Calculated properties

PBEsol ΔSCF on HSE06 geometries predicts that a Ge atom (bonded to 3 Si at 2.40 to 2.49 Å; 2.1 Å from the defect's centre; 7.8 Å into the Si0.5Ge0.5 from the other interface) at a Si vacancy (charge -1; spin moment 1 μB; 7.7 Å into the Si0.5Ge0.5 from the interface) in a stack of pseudomorphic Si0.5Ge0.5 on Si(001) (remark: atoms' shifts narrowly missed their lab check; one small model of the interface) has a germanium 2p chemical shift excluding final-state screening, referred to the average photoemission line inside the Si0.5Ge0.5 without the defect of -0.56 eV and a Ge 2p CLS, final-state term (zero at the mean line inside defect-free Si0.5Ge0.5) of -0.20 eV.